Task: estimate the r2SCAN result for Ca₃BeN₂O in P4/mmm.
Answer: CBM effective mass 0.38 m_0

Q: What does r2SCAN give for CaGa₂B₂O₇ in R32?
A: The CBM effective mass is 0.56 m_0.